GeSi15 (space group P-1), (21-1) surface, ending in GeSi15 over GeSi15, from the bulk band edges; HSE; electron affinity χ 4.17 eV